Computed values

At the GGA-PBEsol level, VSn<sub>2</sub> (space group #70) shows a modulus of rigidity of 58 GPa and a Young's modulus of elasticity of 148 GPa.
According to r²SCAN, the (121) surface of FePd4 (space group I4/m) has an E<sub>surf</sub> of 1.52 J/m^2.